Within r²SCAN+rVV10, ScPS4 [#2] is found to have a cell volume per atom of 22.0 A^3/atom.

Within r2SCAN meta-GGA, Pt3Bi2Sb [#63] is found to have a cell volume per atom of 22.3 A^3/atom.

Y2RuCuC [P4/mmm] was studied in r2SCAN meta-GGA, where its cell volume per atom equals 18.7 A^3/atom.

Within r2SCAN meta-GGA, AcHS [#194] is found to have a cell volume per atom of 20.3 A^3/atom.

Within r2SCAN meta-GGA, Hf2CoPdCu2Al2 [P-4m2] is found to have a cell volume per atom of 14.9 A^3/atom.

CaMg2Zn2Sn2 [#166] was studied in r2SCAN meta-GGA, where its cell volume per atom equals 22.5 A^3/atom.

Within r2SCAN meta-GGA, SrNiAl9 [P63/mmc] is found to have a cell volume per atom of 18.0 A^3/atom.

Tb3NiSi2 [#62] was studied in r2SCAN meta-GGA, where its cell volume per atom equals 22.0 A^3/atom.